Formula, Space group, Functional, Reflectance (λ = 450 nm) [%], Reflectance (λ = 550 nm) [%], Reflectance (λ = 633 nm) [%], Reflectance (λ = 650 nm) [%]
CaRh3GaSn intermetallic, #187, r²SCAN, 52, 65, 65, 64
SrCaNi4Ge2, P-6m2, r²SCAN, 48, 42, 50, 52
SrNiPdGa, R3m, r²SCAN, 51, 53, 56, 56
Ti4Ir5In intermetallic, #123, r²SCAN, 52, 48, 44, 44